DFT results

crystal, symmetry, case, theory, remark, result, measured
CuSiO₃, "P4/m, #83", (100)-oriented surface, r2SCAN+U+rVV10, -, surface energy σ 0.19 J/m², -
Zn₄Te₃Se, "P4̄3m, #215", -, r2SCAN+rVV10, -, compression modulus 55 GPa, -
BeCd7SnSi7As12P4, P1, -, B3LYP, -, energy relative to the most stable decomposition products 42 meV atom⁻¹, -
CaY7Bi8, Fm-3m, -, r2SCAN, -, net spin moment 0.00 μB/atom, -
Ni₃Nb₇O₂₀ (nickel niobium oxide), "Cmmm, #65", -, r2SCAN, -, V/N 11.3 Å³/atom, -
InCuFe₂Ta₂HfSb₂, "Imm2, #44", "(031)-oriented surface, NSP calculation", r2SCAN, may be polar, surface energy σ 1.91 J/m², -
Sr₃Pt₂O₇ (strontium platinum oxide), "Cmc2₁, #36", -, r2SCAN, -, theoretical band gap Eg 0.81 eV, -
Ni-In-Sn compound Ni₂In₂Sn, "P3m1, #156", "(112̄0)-oriented surface, NSP calculation", r2SCAN, -, workfunction 4.42 eV, -
MgIr₃B₄ (magnesium iridium boride), "Cmcm, #63", -, r2SCAN, -, rigidity modulus 122 GPa; modulus of elasticity 317 GPa, -
Ba₄Fe₃CrS₈O₃₂, "P1̄, #2", -, r2SCAN+U, -, V/N 13.7 Å³/atom, -
BiAuCl₄ (bismuth gold chloride), "P4₁22, #91", -, r2SCAN, -, net spin moment 0.00 μB/atom, -
CuBe3AlO5, R3m, -, PBEsol, -, density ρ 4.10 g/cc; energy relative to the most stable decomposition products 5 meV atom⁻¹, -
Nb₂N₃ (niobium nitride), "Fddd, #70", (100)-oriented surface, r2SCAN, -, workfunction 3.77 eV, -
HfTiO₄ (hafnium titanium oxide), "Pca2₁, #29", -, r2SCAN, -, theoretical band gap Eg 3.40 eV, "HfTiO4 (orthorhombic, Pbcn): optical gap 3.42 eV (film, as deposited, indirect allowed transition, XPS Hf:Ti 0.48:0.52, optical absorption)"
TaNiB, Pnma, "(101) surface, no spin", r2SCAN, -, workfunction 4.90 eV, -
CaScGaO₄ (calcium scandium gallium oxide), "Pnma, #62", (100)-oriented surface, r2SCAN, -, surface energy σ 1.29 J/m², -
Sc-Zr-Ru-Ag compound Sc₂ZrRu₂Ag₂, "I4/mmm, #139", -, r2SCAN, -, theoretical band gap Eg 0.00 eV, -
BaZrO₃ (barium zirconium oxide), "Imma, #74", -, r2SCAN, -, compression modulus 155 GPa, -
KNa₃Ga₄Te₈ (potassium sodium gallium telluride), "P2₁, #4", "(111̄)-oriented surface, against: water", band alignment in G0W0 (on r2SCAN's bands), from the mean of two faces 1.2 eV apart; about 0.3 eV more on a face of like energy, "E(O2/H2O) − E_VBM (G0W0, pH 7) 0.86 eV", -
CdLaPSe, "P3m1, #156", -, r2SCAN+rVV10, -, net spin moment 0.00 μB/atom, -
LaAlF₆ (lanthanum aluminum fluoride), "R3̄m, #166", -, HSEsol, -, theoretical band gap Eg 8.86 eV, -
Te₇O₆F₃₀, "P1̄, #2", (001)-oriented surface, r2SCAN+rVV10, -, surface energy σ 0.14 J/m², -
HfTi₂O₆ (hafnium titanium oxide), "C2/m, #12", "(001)-oriented surface, on: cation", r2SCAN, -, energy of adsorption of H₂O at a metal or metalloid ion site -0.85 eV; energy of adsorption of NH₃ at a metal or metalloid ion site -1.11 eV; adsorption energy difference (H₂O minus NH₃) at a metal or metalloid cation site 0.25 eV, -
Ge₂Ir₄O₃, "P1̄, #2", -, r2SCAN, -, density ρ 12.11 g/cc; energy relative to the most stable decomposition products 326 meV atom⁻¹; atomization energy per atom 5.60 eV/atom; electronic density of states at the Fermi level N(EF) 0.36 per eV per atom, -
Mg-Nb-Os-Ir compound MgNbOsIr, "F4̄3m, #216", (110)-oriented surface, r2SCAN, -, surface energy σ 2.63 J/m², -
Al₂Cd₄Nb₄Ti₂C₃, "P3̄m1, #164", -, r2SCAN+rVV10, -, rigidity modulus 81 GPa; modulus of elasticity 203 GPa, -
PbCdI4, I41/a, -, r2SCAN+rVV10, -, E_form -0.66 eV/atom, -
Ga₃Be₄Ge₂As₃Te₄, "P222₁, #17", -, r2SCAN+rVV10, -, static permittivity εs in the screened Coulomb potential of a point charge 11.4, -
Ni₅AlGe (nickel aluminum germanide), "P4/mmm, #123", (112)-oriented surface, r2SCAN, -, workfunction 4.88 eV, -
NaBaCuSe₂ (sodium barium copper selenide), "Fddd, #70", -, r2SCAN, -, V/N 24.4 Å³/atom, -
ZrOs₂Si₂ (zirconium osmium silicide), "Pbca, #61", -, r2SCAN, -, density ρ 11.64 g/cc; energy relative to the most stable decomposition products 14 meV atom⁻¹; atomization energy per atom 6.94 eV/atom; electronic density of states at the Fermi level N(EF) 0.27 per eV per atom, -
Cu₂HfI₆ (copper hafnium iodide), "P2₁/c, #14", (010)-oriented surface, r2SCAN+rVV10, -, surface energy σ 0.23 J/m², -